{"formula": "α-cristobalite SiO2 (101) with silanol number α_OH = 4.9 nm⁻² (single silanols)", "case": "Sn atom (bonded to 4 O, and to 2 O of the surface) of intact adsorbed Sn(OMe)4, θ = 0.61 nm⁻²", "xc": "PBEsol ΔSCF on r2SCAN+rVV10 geometries", "remark": "its lab check passed, but had no case like this; its calibration, in a metal, may not carry over", "core-level Sn 3d5/2 binding energy (from the vacuum level of the adsorbate-free surface, calibrated to one measured line) [eV]": 492.38}